DFT-PBEsol run on hydroxylated α-Al2O3(0001) (15.3 bridging OH/nm²), band of the rock of SiH2 bonded to Cl and O (mixed with the antisymmetric Al-O stretch of O bonded to two Al and Si; one mode per cell) at the reacting site after the step O-H* + SiH2Cl2 → O-SiH2Cl* + HCl, 1.4 nm² supercell (remark: not checked against measurements; the product may have lower forms) finished: infrared intensity per cell for polarization perpendicular to the surface = 3.6 km/mol
DFT-PBEsol run on SiO2(101) (α-cristobalite, 4.9 single silanols/nm²), band of the O-C stretch of CH3 bonded to O (one mode per cell) at the reacting site after the step O-HfCl3* + MeOH → O-HfCl2(OMe)* + HCl (earlier: HfCl4 binds at O-H and loses Cl as HCl), 1.6 nm² supercell (remark: the product may have lower forms) finished: mean length of the bonds involved in the stretch = 1.417 angstrom
r2SCAN ΔSCF on HSE06 geometries run on Si4O5N2 on (001) silicon, N atom (bonded to 3 Si at 1.75 to 1.88 Å; 2.9 Å from the defect's centre; 2.0 Å into the amorphous Si4O5N2 from the interface) at an N vacancy (charge 0; spin moment 1 μB; 1.6 Å into the amorphous Si4O5N2 from the interface) in a stack (remark: atoms' shifts narrowly missed their lab check; one small model of the interface; the mean of any spin-split line; the carrier is trapped on other atoms nearby) finished: defect-induced shift in the N 1s binding energy of the same atom = 0.08 eV
DFT-HSE06 run on a Si vacancy near the interface of SiO2 on relaxed Si0.25Ge0.75(001), 2.4 Å into the Si0.25Ge0.75 from interface 1, at a site bonded to 2 Ge + 2 Si (remark: one site in one model; the defect moves or rebonds away from this site; its rebonding leaves an atom further out short of a bond; this method missed its lab check) finished: isotropic Si-29 hyperfine coupling constant of the atom with the largest spin density, charge state -3 = -415.9 MHz
DD-r2SCAN run on zincblende SiGe, substitutional P on the Ge site next to a Si-site vacancy, chemically ordered alloy, total spin moment of 0 μ_B in the +1 charge state and 1 μ_B in the 0 charge state finished: ΔQ (+1/0) = 3.84 amu^½ Å, ΔR_max between charge states +1 and 0 = 0.25 angstrom
RPBE on r2SCAN geometries run on TaN (tantalum nitride) (P-62m, hexagonal), substitutional Cr on the Ta site, lowest of the nonequivalent sites, elemental-reference or zero-vacancy-energy bounds for the rich limits, equilibrium with other compounds disregarded (remark: not checked against measurements; may not be converged with the cell's size) finished: solution energy of Cr under Ta-rich conditions, relative to bulk Cr = 1.58 eV, solution energy of Cr under N-rich conditions, relative to bulk Cr = -0.38 eV
DFT-HSE06 run on 4H-SiC, Si-site vacancy next to O in an interstitial position, hexagonal Si site, spin moment 0 μB in charge state 0 and 1 μB in charge state -1 (remark: the same atoms are lower as another defect; the spin is unsure; may be a broken-symmetry spin state) finished: transition level ε(0/−) measured from the VBM = 2.02 eV, transition level ε(0/−) measured down from the CBM = 1.12 eV
HSE06+D3(BJ)//r2SCAN+rVV10 run on a single As adatom on bare GaAs(110) (remark: not checked against measurements) finished: adsorption energy relative to the free atom (negative = bound) = -2.028 eV
r2SCAN+rVV10 run on clean InN(000-1)-(2×2) surface with In adatoms, reaction H2O(g) → OH* + H* (dissociative adsorption; OH goes to the In adatom and H to the N rest atom) at an adatom and the nearest rest atom (bare In and bare N), surface cell area 1.30 nm² finished: ZPE(product) − ZPE(separated reactants) = 0.08 eV
HSE06-D3(BJ)//r2SCAN+rVV10 run on SrF2(111), reaction Sr* + 2 F* + 2 C2H6(g) → Sr vacancy + Sr(C2H5)2(g) + 2 HF(g) at a top Sr atom (originally bonded to 7 F), 1.29 nm² cell (remark: r2SCAN+rVV10 missed its lab check on which materials etch) finished: overall ΔE per removed atom = 12.28 eV
r2SCAN molecular dynamics run on initially bare Al(111), then modified (added O: 3.6 per nm²), recoil ejection of Al from the surface, kick along the outward normal to the Al atom, which has 6 Al-Al and 2 Al-O bonds to the surface and lies 0.61 Å below the highest atom, 0.83 nm² cell at 0 K, one trajectory after a recoil of 6.779 eV finished: normal component of the Al kinetic energy after 7.82 fs = 6.41 eV, normal component of the Al kinetic energy after 15.87 fs = 6.01 eV, normal component of the Al kinetic energy after 22.83 fs = 5.39 eV, normal component of the Al kinetic energy after 31.91 fs = 4.30 eV, normal component of the Al kinetic energy after 42.25 fs = 3.17 eV, normal component of the Al kinetic energy after 52.24 fs = 2.33 eV
HSE06 on r2SCAN geometries run on amorphous oxide of In and Zn in the atomic ratio 1:1, O atom (neighbours In at 2.03 Å (which has 5 O), In at 2.12 Å (5 O), In at 2.20 Å (6 O); 2.98 Å from the defect) at interstitial H (charge -1; as H on metal; nearest metals In at 1.8 Å, Zn at 2.6 Å, In at 3.1 Å, Zn at 3.1 Å and Zn at 3.1 Å) (remark: such values missed their lab check; a learned potential made the glass; usually not the lowest form at this charge) finished: ¹⁷O quadrupolar coupling constant C_Q = 5.97 MHz, electric-field-gradient (EFG) asymmetry η = 0.57